Calculated properties

Bi2InS4I (C2/m) by LDA (remark: doubtful: it includes the strain energy of another functional's geometry) → formation energy -0.6 eV/atom